Simulation summary

With LC-ωPBE-D3(BJ)/SMD//B3LYP-D4, we obtain for the aqueous cleavage of the Ti-N bond of Ti(OH)3-NHTi(OH)3 (a cluster model of the oxidised surface of a nitride of Ti) by HF2⁻ with NH4⁺ (microsolvated by 3 additional H2O, c(preassociated etchant) = 1 mol/L, entering ligand first adds to the metal center) (remark: this method missed its lab check; no saddle was found, so a constrained structure stands in for it; includes the metal's uptake of water; the metal may hold too few waters; forms with a further bridge, which can be much lower, were left out) a G(TS3, Ti-N breaking) − ΣG(isolated reactants) at 25 °C of -53.5 kJ/mol.